Simulation summary

tetragonal Au1 Ru2 Sc3 (space group P4/mmm, tetragonal)
functional: DFT (r2SCAN)
density of states at the Fermi level with spin-orbit coupling: 0.39 per eV per atom

hexagonal Pd1 Sb2 Zr6 (space group P-62m, hexagonal)
functional: DFT (r2SCAN)
density of states at the Fermi level with spin-orbit coupling: 0.67 per eV per atom

tetragonal Br4 Cl2 Cu2 Tl3 (space group I4/mmm, tetragonal)
functional: r2SCAN+rVV10
density of states at the Fermi level with spin-orbit coupling: 0.16 per eV per atom

tetragonal Cu1 Lu1 Sb2 (space group P4/nmm, tetragonal)
functional: DFT (r2SCAN)
density of states at the Fermi level with spin-orbit coupling: 0.26 per eV per atom